Computed values

Calculations on TaNbW14 [#65] with r2SCAN meta-GGA yield an electronic density of states near the Fermi level (within about 0.4 eV) of 0.375 states/eV per atom.
With TASK, we obtain for an isolated sheet of ScSCl [#59] (number of layers: 2) a hole effective mass (harmonic mean over directions) of 0.516 m_0.
With WC, we obtain for Pt substituting for Y in rock-salt YN [Fm-3m] (1 in 16) (remark: doubtful) a total magnetization of the cell of 0.410 Bohr magnetons and a maximum local spin moment of 0.205 Bohr magnetons.
Experimentally, bulk Lu2BiO2 (ThCr2Si2 type, I4/mmm) has a band gap of 0 eV (a metal, no gap). With HSEsol, we obtain for Lu2BiO2 (101) [#139] (7.2-Å-thick slab) a calculated bandgap energy of 0.00 eV.